First-principles data

- a bilayer of HfSSe (Se-Hf-S from the bottom) on SnS2 in AbC AbC stacking, sites lettered from the bottom, anions in capitals, strained to a common lattice: optB86b-vdW (remark: not checked against measurements) valence band maximum with respect to the top-surface vacuum level -5.884 eV, conduction band minimum relative to the top vacuum level -5.362 eV
- PtSe2-supported ZrSSe layer (Se-Zr-S upward) in AbC AcB registry, stacking written from the bottom layer up, anion sites capitalized, lattice mismatch fully accommodated by strain: rev-vdW-DF2 with spin-orbit coupling (remark: not checked against measurements; rough, as the gap is nearly or fully closed) VB maximum position w.r.t. the vacuum above the slab (at 0.24 of the Γ→K segment) -5.494 eV, layer 1 character of the valence-band maximum (bottom layer = 1) 85 %, layer 2 character of the valence-band maximum (bottom layer = 1) 15 %, CBM at M vs. vacuum (top surface) -5.347 eV, layer-projected weight of the conduction band minimum (CBM) on layer 1 from the bottom 1 %, layer-projected weight of the conduction band minimum (CBM) on layer 2 from the bottom 99 %
- bilayer of MoSiGeN4 (N-Si-N-Mo-N-Ge-N from the bottom) in AbBcBbA BcCaCcB stacking, anion positions in capital letters, lowest atomic plane first: HSE06 on r2SCAN+rVV10 geometries (remark: not checked against measurements) energy of the valence band top at the Gamma point measured from the vacuum level above -6.177 eV, layer 1 character of the valence-band maximum (bottom layer = 1) 2 %, layer 2 character of the valence-band maximum (bottom layer = 1) 98 %, EC(K) − E_vac,top -4.729 eV, layer-projected weight of the conduction band minimum (CBM) on layer 1 from the bottom 100 %, layer-projected weight of the conduction band minimum (CBM) on layer 2 from the bottom 0.00 %
- a CuInP2S6-type monolayer of AgAlP2Se6, relaxed from a polar start, dipole pointing up: HSE06 on r2SCAN+rVV10 geometries (remark: not checked against measurements; it has no polar well) valence band maximum relative to the vacuum above (at M) -6.087 eV, conduction band edge at Γ with respect to the vacuum level above the slab -3.624 eV
- PtSSe on SnS2 with the Se plane at the interface (Se-Pt-S upward), AbC BcA stacking, stacking written from the bottom layer up, anion sites capitalized, lattice mismatch fully accommodated by strain: HSE06 on r2SCAN+rVV10 geometries (remark: not checked against measurements) VB maximum position w.r.t. the vacuum above the slab (at 0.41 of the Γ→K segment) -6.951 eV, layer 1 character of the valence-band maximum (bottom layer = 1) 3 %, layer 2 character of the valence-band maximum (bottom layer = 1) 97 %, CBM at M vs. vacuum (top surface) -5.691 eV, layer-projected weight of the conduction band minimum (CBM) on layer 1 from the bottom 98 %, layer-projected weight of the conduction band minimum (CBM) on layer 2 from the bottom 2 %
- α-In2Se3-type monolayer of In2SeTe2 (Se-In-Te-In-Te from the bottom), relaxation started from the polar configuration with the tetrahedral metal site below the octahedral one: PBEsol with spin-orbit coupling (remark: not checked against measurements; rough, as the gap is nearly or fully closed; another form is lower than the polar one) VBM energy at 0.14 of the Γ→M path referenced to the vacuum level above -5.216 eV, CBM energy at 0.08 of the distance from Γ to K, referenced to the top-surface vacuum level -5.153 eV
- antiparallel bilayer of H-WTe2 on ZrS2 in AbC AcA stacking, stacking written from the bottom layer up, anion sites capitalized, lattice mismatch fully accommodated by strain: r2SCAN+rVV10 (remark: not checked against measurements; rough, as the gap is nearly or fully closed) VBM at K relative to the vacuum level above -4.959 eV, layer 1 character of the valence-band maximum (bottom layer = 1) 0.00 %, layer 2 character of the valence-band maximum (bottom layer = 1) 100 %, CBM at M vs. vacuum (top surface) -4.966 eV, layer-projected weight of the conduction band minimum (CBM) on layer 1 from the bottom 98 %, layer-projected weight of the conduction band minimum (CBM) on layer 2 from the bottom 2 %
- parallel-aligned GaSe homobilayer with AbbA-BccB stacking order, compressed along the stacking direction at 2 GPa, stacking written bottom first, anions in caps: r2SCAN+rVV10 (remark: not checked against measurements) VB maximum position w.r.t. the vacuum above the slab (at 0.14 of the Γ→K segment) -5.592 eV, layer 1 character of the valence-band maximum (bottom layer = 1) 49 %, layer 2 character of the valence-band maximum (bottom layer = 1) 51 %, conduction band edge at Γ with respect to the vacuum level above the slab -3.696 eV, layer-projected weight of the conduction band minimum (CBM) on layer 1 from the bottom 50 %, layer-projected weight of the conduction band minimum (CBM) on layer 2 from the bottom 50 %
- a CuInP2S6-type monolayer of CuSbP2Se6, relaxed from a polar start, dipole pointing up: HSE06 on r2SCAN+rVV10 geometries (remark: not checked against measurements; another form is lower than the polar one) VBM energy at 0.57 of the Γ→M path referenced to the vacuum level above -5.737 eV, conduction band edge at Γ with respect to the vacuum level above the slab -3.756 eV
- monolayer SnSSe on monolayer ZrSe2, S-Sn-Se from the bottom, in AbC AbC stacking, stacking written from the bottom layer up, anion sites capitalized, lattice mismatch fully accommodated by strain: rev-vdW-DF2 with spin-orbit coupling (remark: not checked against measurements; rough, as the gap is nearly or fully closed) energy of the valence band top at the Gamma point measured from the vacuum level above -5.408 eV, layer 1 character of the valence-band maximum (bottom layer = 1) 100 %, layer 2 character of the valence-band maximum (bottom layer = 1) 0.00 %, CBM at M vs. vacuum (top surface) -5.367 eV, layer-projected weight of the conduction band minimum (CBM) on layer 1 from the bottom 39 %, layer-projected weight of the conduction band minimum (CBM) on layer 2 from the bottom 61 %
- AbC BcA-stacked parallel bilayer of CdI2-structured ZnBr2 on HfSe2, stacking written from the bottom layer up, anion sites capitalized, lattice mismatch fully accommodated by strain: rev-vdW-DF2 with spin-orbit coupling (remark: not checked against measurements) energy of the valence band top at the Gamma point measured from the vacuum level above -5.429 eV, layer 1 character of the valence-band maximum (bottom layer = 1) 100 %, layer 2 character of the valence-band maximum (bottom layer = 1) 0.00 %, CBM at M vs. vacuum (top surface) -5.114 eV, layer-projected weight of the conduction band minimum (CBM) on layer 1 from the bottom 99 %, layer-projected weight of the conduction band minimum (CBM) on layer 2 from the bottom 1 %
- a bilayer of GaSe-type GaInSe2 (Se-In-Ga-Se from the bottom) on SnSe2 in AbC AccA stacking, sites lettered from the bottom, anions in capitals, strained to a common lattice: r2SCAN+rVV10 (remark: not checked against measurements) VB maximum position w.r.t. the vacuum above the slab (at 0.25 of the Γ→K segment) -5.917 eV, layer 1 character of the valence-band maximum (bottom layer = 1) 23 %, layer 2 character of the valence-band maximum (bottom layer = 1) 77 %, CBM at M vs. vacuum (top surface) -4.951 eV, layer-projected weight of the conduction band minimum (CBM) on layer 1 from the bottom 97 %, layer-projected weight of the conduction band minimum (CBM) on layer 2 from the bottom 3 %
- 4-layer stack of GaS in AbbA CaaC AccA CbbC stacking, anion positions in capital letters, lowest atomic plane first: r2SCAN+rVV10 (remark: not checked against measurements) VB maximum position w.r.t. the vacuum above the slab (at 0.03 of the Γ→K segment) -5.979 eV, layer 1 character of the valence-band maximum (bottom layer = 1) 14 %, layer 2 character of the valence-band maximum (bottom layer = 1) 36 %, layer 3 character of the valence-band maximum (bottom layer = 1) 36 %, layer 4 character of the valence-band maximum (bottom layer = 1) 14 %, CBM at M vs. vacuum (top surface) -3.902 eV
- HfSe2-supported SnSSe layer (Se-Sn-S upward) in AbC AcB registry, stacking written from the bottom layer up, anion sites capitalized, lattice mismatch fully accommodated by strain: rev-vdW-DF2 (remark: not checked against measurements) valence band maximum with respect to the top-surface vacuum level -6.007 eV, conduction band minimum relative to the top vacuum level -5.645 eV
- bilayer of MoSiGeN4 (N-Si-N-Mo-N-Ge-N from the bottom) on MoSi2N4 in AbBcBbA CbBaBbC stacking, stacking written from the bottom layer up, anion sites capitalized, lattice mismatch fully accommodated by strain: optB86b-vdW (remark: not checked against measurements) valence band maximum with respect to the top-surface vacuum level -5.991 eV, conduction band minimum relative to the top vacuum level -4.468 eV
- an antiparallel bilayer of MgBr2 on HfSe2 in AbC BaC stacking, sites lettered from the bottom, anions in capitals, strained to a common lattice: r2SCAN+rVV10 (remark: not checked against measurements) energy of the valence band top at the Gamma point measured from the vacuum level above -5.895 eV, layer 1 character of the valence-band maximum (bottom layer = 1) 100 %, layer 2 character of the valence-band maximum (bottom layer = 1) 0.00 %, CBM at M vs. vacuum (top surface) -4.875 eV, layer-projected weight of the conduction band minimum (CBM) on layer 1 from the bottom 100 %, layer-projected weight of the conduction band minimum (CBM) on layer 2 from the bottom 0.00 %
- a bilayer of H-MoSTe (Te-Mo-S from the bottom) on MoSe2 in AbA CaC stacking, sites lettered from the bottom, anions in capitals, strained to a common lattice: LDA (remark: not checked against measurements) valence band maximum with respect to the top-surface vacuum level -6.172 eV, conduction band minimum relative to the top vacuum level -5.262 eV
- α-In2Se3-type monolayer of In2S2Se (S-In-S-In-Se from the bottom), reversed form (fourfold metal above) on the polar form's lattice, polar form being the one with its fourfold metal below: PBEsol with spin-orbit coupling (remark: not checked against measurements) VBM energy at 0.38 of the Γ→M path referenced to the vacuum level above -5.441 eV, conduction band edge at Γ with respect to the vacuum level above the slab -4.014 eV
- parallel AbC AbbA stacking of a GaSe-prototype AlSe layer on a ZrS2 layer, stacking written from the bottom layer up, anion sites capitalized, lattice mismatch fully accommodated by strain: LDA (remark: not checked against measurements) valence band maximum with respect to the top-surface vacuum level -5.992 eV, conduction band minimum relative to the top vacuum level -5.356 eV
- bilayer of GaSe-type GaInS2 (S-Ga-In-S from the bottom) on SnSe2 in AbC BaaB stacking, stacking written from the bottom layer up, anion sites capitalized, lattice mismatch fully accommodated by strain: r2SCAN+rVV10 (remark: not checked against measurements) VBM energy at 0.24 of the Γ→M path referenced to the vacuum level above -6.553 eV, layer 1 character of the valence-band maximum (bottom layer = 1) 100 %, layer 2 character of the valence-band maximum (bottom layer = 1) 0.00 %, CBM at M vs. vacuum (top surface) -5.544 eV, layer-projected weight of the conduction band minimum (CBM) on layer 1 from the bottom 99 %, layer-projected weight of the conduction band minimum (CBM) on layer 2 from the bottom 1 %
- HfSSe (Se-Hf-S from the top) on GaSe in the AbbA BaC stacking, stacking written from the bottom layer up, anion sites capitalized, lattice mismatch fully accommodated by strain: HSE06 on r2SCAN+rVV10 geometries (remark: not checked against measurements) VB maximum position w.r.t. the vacuum above the slab (at 0.17 of the Γ→K segment) -6.334 eV, layer 1 character of the valence-band maximum (bottom layer = 1) 88 %, layer 2 character of the valence-band maximum (bottom layer = 1) 12 %, CBM at M vs. vacuum (top surface) -4.826 eV, layer-projected weight of the conduction band minimum (CBM) on layer 1 from the bottom 1 %, layer-projected weight of the conduction band minimum (CBM) on layer 2 from the bottom 99 %
- parallel bilayer of CdI2-type ZnCl2 on HfS2 in AbC AbC stacking, stacking written from the bottom layer up, anion sites capitalized, lattice mismatch fully accommodated by strain: optB86b-vdW (remark: not checked against measurements) valence band maximum with respect to the top-surface vacuum level -6.343 eV, conduction band minimum relative to the top vacuum level -5.266 eV
- GaSe/In2Te3 heterobilayer with polar α-In2Se3-type In2Te3, 2×2 on √3×√3 R30°, polar layer lattice-matched by strain and polarized away from GaSe, contact on its octahedral side: optB86b-vdW (remark: not checked against measurements) valence band maximum with respect to the top-surface vacuum level -5.557 eV, conduction band minimum relative to the top vacuum level -4.876 eV
- a 5-layer stack of InSe in AbbA BccB CaaC BccB AbbA stacking, sites lettered from the bottom, anions in capitals: r2SCAN+rVV10 (remark: not checked against measurements) VB maximum position w.r.t. the vacuum above the slab (at 0.11 of the Γ→K segment) -5.676 eV, layer 1 character of the valence-band maximum (bottom layer = 1) 10 %, layer 2 character of the valence-band maximum (bottom layer = 1) 25 %, layer 3 character of the valence-band maximum (bottom layer = 1) 32 %, layer 4 character of the valence-band maximum (bottom layer = 1) 25 %, layer 5 character of the valence-band maximum (bottom layer = 1) 10 %